Calculated properties

Q: What does DFT (r2SCAN) give for verneite (Na$_{2}$Ca$_{3}$Al$_{2}$F$_{14}$)?
A: The volumetric mass density is 3.04 g/cm^3, the formation energy with respect to competing phases is 0 meV per atom and the E$_{coh}$ per atom is 5.22 eV atom⁻¹.
Experimentally, Na2Ca3Al2F14 (I213) has a density of 2.974 g/cm³ (verneite, from unit cell and empirical formula of natural sample, X-ray density).

Q: What does r2SCAN+rVV10 give for NiNb$_{3}$S$_{6}$ [P6$_{3}$22]?
A: The volumetric mass density is 5.13 g/cm^3, the formation energy with respect to competing phases is -9 meV per atom, the E$_{coh}$ per atom is 5.58 eV atom⁻¹ and the DOS at E$_{F}$ is 0.30 per eV per atom.
Experiment gives it a density of 5.15 g/cm³ (X-ray).